1. La2MgAl7 in P-4m2: r2SCAN shortest Al–Al distance 2.55 angstrom, minimum Mg–Al interatomic distance 2.72 angstrom, minimum La–Al interatomic distance 3.34 angstrom
2. Pb6HgCl12 in R-3: r2SCAN+rVV10 minimum Pb–Cl interatomic distance 2.83 angstrom, minimum Hg–Cl interatomic distance 3.66 angstrom
3. Cs2LiMn(CN)6 in Fm-3m: r2SCAN minimum C–N interatomic distance 1.16 angstrom, minimum Mn–C interatomic distance 1.96 angstrom, minimum Li–N interatomic distance 2.19 angstrom, minimum Cs–N interatomic distance 3.79 angstrom
4. PdH2I8 in P-1: r2SCAN+rVV10 minimum H–I interatomic distance 1.66 angstrom, minimum Pd–I interatomic distance 2.63 angstrom